Simulation summary

Tl₃NdSe₃(100) in P2₁/m / r²SCAN+rVV10 / surface energy 0.20 J/m²
Zr2MnGe2 in P4/mbm, (310) surface / r²SCAN / surface energy 1.59 J/m²
MnAuSe₂(112̄0) in P6₃/mmc / r²SCAN / surface energy 0.39 J/m²
LaYSe₃(100) in Pnma / r²SCAN+rVV10 / surface energy 0.83 J/m²
TlReO₄(041) in Pbcn / r²SCAN+rVV10 (remark: perhaps lowered by a distortion) / surface energy 0.25 J/m²
chalcopyrite CaGeN₂(101) / r²SCAN / surface energy 1.60 J/m²
Li10Mg(PO4)4 in Pm, (001) surface / r²SCAN / surface energy 0.51 J/m²
AlSi₂C₂N(110) in Cmc2₁ / r²SCAN+rVV10 / surface energy 2.68 J/m²
SrNi₂In₃(303̄1) in P6/mmm, ISPIN = 1 / r²SCAN / surface energy 0.85 J/m²
orthorhombic LaScO₃(121) / r²SCAN / surface energy 1.25 J/m²
CsY₃Zr₅N₉(0001) in P3m1 / r²SCAN+rVV10 / surface energy 0.32 J/m²
CaLaGaHfO₆(112) in Pc / r²SCAN / surface energy 1.36 J/m²
SrNb₂Se₄(010) in Pbcm / r²SCAN (remark: may be polar) / surface energy 1.00 J/m²
PaOI₃(101) in C2/m / r²SCAN+rVV10 / surface energy 0.14 J/m²
CuSiP2 in I-42d, (101) surface / r²SCAN / surface energy 0.92 J/m²
Li₂ZnSe₂(102) in Pmm2 / r²SCAN+rVV10 (remark: may be polar) / surface energy 0.59 J/m²
Ba3SnS5 in P4/ncc, (110) surface / r²SCAN / surface energy 0.56 J/m²
MgTiVO4 in P4122, (001) surface / r²SCAN+U / surface energy 1.53 J/m²
Zn₂AlSbTe₂(010) in Cc / r²SCAN+rVV10 / surface energy 0.50 J/m²
La₆AgSb₅(151) in Cmcm / r²SCAN / surface energy 0.65 J/m²
Ba₆Mg₂Sb₂Te₅(101̄7) in R3̄m / r²SCAN+rVV10 / surface energy 0.56 J/m²
ScBO₃(010) in C2/c / r²SCAN / surface energy 0.90 J/m²
TaWCN(011̄1) in P3m1 / r²SCAN / surface energy 3.39 J/m²
Ca₂Cu₂Ga(011) in Immm / r²SCAN / surface energy 0.80 J/m²
Al3VO6 in Pc, (110) surface / r²SCAN+U / surface energy 1.69 J/m²
NbNi₆Si(100) in Pm3̄m, ISPIN = 1 / GGA-PBEsol / surface energy 2.51 J/m²
ZrVZn₄(100) in F4̄3m / r²SCAN / surface energy 1.76 J/m²
Na₆Bi₂O(221) in C2/c / r²SCAN+rVV10 (remark: perhaps lowered by a distortion) / surface energy 0.41 J/m²
LaIr₂Si(114) in I4₁/amd / r²SCAN / surface energy 1.63 J/m²
CuHg₂BS₄(102) in I4̄ / r²SCAN / surface energy 0.29 J/m²
AlSbO4 in Pna21, (111) surface / r²SCAN+rVV10 (remark: may be polar) / surface energy 2.04 J/m²
BaZrTeO6 in P312, (10-12) surface / r²SCAN / surface energy 0.86 J/m²